Calculated properties

crystal  case  functional  remark  isotropic HFCC of ²⁹Si [MHz]  ²⁹Si anisotropic hyperfine parameter b (with A∥ = a + 2b) [MHz]
c-elemental silicon  chromium–carbon defect pair (Cr_i–C_Si), charge 0, spin 2, about Cs symmetry, nucleus: Si with 1 C at 1.94 Å, 3 Si at 2.33 to 2.48 Å and 1 Cr at 2.56 Å, 2.56 Å from the atom with the most spin, mean of 2 alike  PBEsol on HSE06 geometries  the isotropic part lacks core polarization  3.56  -0.81